- tetragonal ordered Si0.5Ge0.5O2 (P-421m): AM05 mean atomic volume 8.7 A^3/atom
- monoclinic Al2Ga2NAs3 (Cm): GFN1-xTB (tight binding) mean atomic volume 19.8 A^3/atom
- CdMnTe2 (R3m), -1.5% uniaxial strain along [11-20]: SevenNet-0+D3(BJ) (machine-learned potential) (remark: not the ground state) mean atomic volume 32.3 A^3/atom
- orthorhombic ZnNaHBr2 (Pmmm): GGA-PBEsol mean atomic volume 19.4 A^3/atom